Simulation summary

Within HSE06-D3(BJ)//r2SCAN+rVV10, the reaction O-Cu(acac)* + N2H4 → O-Cu(NHNH2)* + Hacac (co-reactant's ligand exchange; following O-H* + Cu(acac)2 → O-Cu(acac)* + Hacac; the grafted Cu is bonded to one O of the surface) on α-cristobalite SiO2(101) surface with a single-silanol density of 4.9 nm⁻² (1.63 nm² surface cell) (remark: not checked against measurements) is found to have a reactant adsorption energy (negative if bound) of -1.35 eV, an energy of reaction between isolated reactants and isolated products of 0.50 eV, a ΔE_rxn from the separated reactants to the separated products, at the most favourable site found of 0.36 eV, a ΔE_rxn from the separated reactants to the adsorbed products, prior to desorption of 0.36 eV and a desorption energy of the gaseous product of 0.14 eV.
Within HSE06-D3(BJ)//r2SCAN+rVV10, the reaction Si4H10(g) → Si2H5* + Si2H5* (dissociative adsorption; the two halves go to facing atoms of two dimer rows) at whichever two nearby dimer atoms give the lowest path (bare Ge and bare Ge) on clean Ge(001)-(2×1) (2.56 nm² surface cell) (remark: not checked against measurements) is found to have a reactant adsorption energy (negative if bound) of -1.26 eV, a ΔE_rxn from the separated reactants to the product of -2.05 eV and a product energy referenced to the separated reactants, at the energetically preferred site found of -2.32 eV.